{"compound": "NbGeO4", "space_group": "#65", "system": "biaxial ε∥ = +2%, (001) plane", "method": "PBEsol", "DOS within ~0.2 eV of EF [states/eV per atom]": 0.269, "E(ε) − E(0) [meV/atom]": 10.80, "average of the two in-plane principal stresses (tension taken as positive) [GPa]": 8.324}
{"compound": "HfPt7", "space_group": "#139", "method": "r²SCAN", "DOS within ~0.2 eV of EF [states/eV per atom]": 0.849}
{"compound": "TiPt2Al", "space_group": "#123", "system": "biaxial ε∥ = -3%, (001) plane", "method": "PBEsol", "DOS within ~0.2 eV of EF [states/eV per atom]": 0.514, "average electron speed at the Fermi level [10⁵ m/s]": 4.566, "average of the two in-plane principal stresses (tension taken as positive) [GPa]": -8.236}
{"compound": "Sr5Cu", "space_group": "#123", "method": "LDA", "DOS within ~0.2 eV of EF [states/eV per atom]": 0.797}
{"compound": "InSnSb", "space_group": "#216", "method": "vdW-DF-cx", "DOS within ~0.2 eV of EF [states/eV per atom]": 0.693, "average electron speed at the Fermi level [10⁵ m/s]": 8.627}
{"compound": "Nb3Rh", "space_group": "Cmcm", "method": "r²SCAN+SOC", "DOS within ~0.2 eV of EF [states/eV per atom]": 0.654}
{"compound": "body-centered cubic germanium", "space_group": "#229", "method": "SCAN+rVV10", "DOS within ~0.2 eV of EF [states/eV per atom]": 0.471, "average electron speed at the Fermi level [10⁵ m/s]": 16.49}
{"compound": "CoCuSb3", "space_group": "#186", "method": "LAK", "DOS within ~0.2 eV of EF [states/eV per atom]": 0.566}
{"compound": "Sn2CdHgS4", "space_group": "#10", "method": "BLYP", "DOS within ~0.2 eV of EF [states/eV per atom]": 0.151}
{"compound": "Ti2S3Se", "space_group": "Pm", "method": "LDA", "DOS within ~0.2 eV of EF [states/eV per atom]": 0.217}
{"compound": "Ga4NAsSb2", "space_group": "P3m1", "method": "OFR2", "DOS within ~0.2 eV of EF [states/eV per atom]": 0.192}
{"compound": "La3ScBiSb3", "space_group": "#38", "method": "LAK", "DOS within ~0.2 eV of EF [states/eV per atom]": 0.106}
{"compound": "NiCu2Al3", "space_group": "P4/mmm", "method": "OFR2", "DOS within ~0.2 eV of EF [states/eV per atom]": 0.209}
{"compound": "AgCu5P", "space_group": "#123", "method": "vdW-DF3-opt2", "DOS within ~0.2 eV of EF [states/eV per atom]": 0.338}
{"compound": "T′-lanthanum cuprate", "method": "PBEsol", "DOS within ~0.2 eV of EF [states/eV per atom]": 0.126}
{"compound": "Pd8Li", "space_group": "I4/mmm", "method": "r²SCAN", "DOS within ~0.2 eV of EF [states/eV per atom]": 1.218, "polycrystalline shear modulus in the Voigt-Reuss-Hill approximation [GPa]": 54.01, "aggregate Young's modulus Y (VRH) [GPa]": 145.8, "elastic stiffness coefficient c11 [GPa]": 253.7, "elastic stiffness coefficient c12 [GPa]": 92.15, "elastic stiffness coefficient c13 [GPa]": 140.8}